According to r2SCAN+rVV10, the reaction GeH4(g) → GeH3* + H* (dissociative adsorption) at the two atoms of one dimer (bare Si and bare Si) on clean Si(001)-(2×1) surface, εxx = εyy = −3.0% (in-plane supercell area 2.22 nm²) has a ZPE contribution to the surface reaction barrier Ea, referenced to the adsorbed reactant of -0.02 eV, a ZPE correction to the transition state energy, referenced to the separated reactants of 0.00 eV, a change in zero-point energy on adsorption, before reaction of 0.03 eV and a zero-point energy correction to the reaction energy from the separated reactants to the product of 0.06 eV.

At the r2SCAN+rVV10 level, the reaction BCl3 → BCl2* + Cl* (dissociative adsorption) on bare α-quartz SiO2(0001), closed by siloxane bridges (1.44 nm² cell) shows a zero-point vibrational energy (ZPVE) correction to the barrier from the adsorbed state of 0.00 eV, a ZPE correction to the TS energy (relative to separated reactants) of 0.01 eV and a ZPE contribution to the adsorption energy of the intact reactant of 0.01 eV.